Calculated properties

Task: estimate the rev-vdW-DF2 result for the fragmentation SiH3SiH(a) → SiH3(a) + SiH(a) on (210)-oriented TiSi with silicon termination (axis convention b < c < a) (remark: not checked against measurements).
Answer: Δ_rE for separately adsorbed species 0.14 eV

Q: What does rev-vdW-DF2//r2SCAN+rVV10 give for initially bare monoclinic HfO2(-111), after adsorbing 10.7 HBr per nm² (1.31 nm² cell) (remark: a rebuilt layer, which a real surface needn't reach)?
A: The shift of the vacuum level from the unmodified surface, relative to the potential deep in the slab is 1.15 eV.

Q: What does HSE06+D3(BJ)//r2SCAN+rVV10 give for Ir_2 adsorbed on pristine rutile TiO2(110) (adsorption only, no surface reaction) (remark: the same calculation in r2SCAN+rVV10 missed its lab check; depends on the slab's thickness)?
A: The energy of the heaped or upright form less the flat-lying form is 1.43 eV.

Task: estimate the transition-state theory on HSE06-D3(BJ)//r2SCAN+rVV10 result for RuO4 adsorbed on a full inhibitor layer of butanoic acid (bound by nPrCOOH + OH* → C4H7O2* + H2O; 3.4 per nm²) on amorphous SiO2 with 4.1 OH per nm² (1.45 nm² cell) (remark: not checked against measurements; one patch of a glass that a learned potential made; the slab has a lower form; with estimated vibrations).
Answer: activation energy of non-dissociative desorption at 250 °C (Arrhenius) 0.42 eV, log10 k_des (k_des in s⁻¹) for desorption of the intact molecule at 150 °C 10.4, log10 k_des (k_des in s⁻¹) for desorption of the intact molecule at 250 °C 11.3 and log10 k_des (k_des in s⁻¹) for desorption of the intact molecule at 350 °C 12.0